r2SCAN gives Pd₂Ca₄Ba (space group No. 46) a calculated band gap of 0.00 eV.
HSE06 gives W₂Y₂O₉ (space group No. 2) a calculated band gap of 4.48 eV.
HSE06 gives Be₂SrTl₂F₈ (space group No. 5) a calculated band gap of 5.77 eV.
HSE06 predicts that MgF₂ (space group No. 205) has a calculated band gap of 9.39 eV. Experimentally, MgF2 (P42/mnm) has an optical gap of 11.8 eV (single crystal).
HSE06 gives Cs3FeCl5 (space group I4/mcm) a calculated band gap of 3.63 eV.
r2SCAN gives Pt₂Pd₅Zr (space group No. 55) a calculated band gap of 0.00 eV.
r2SCAN+U+rVV10 predicts that TlCoMnCl6 (space group P1) has a calculated band gap of 0.32 eV.
r2SCAN+rVV10 gives CuClF₁₀ (space group No. 14) a calculated band gap of 0.41 eV.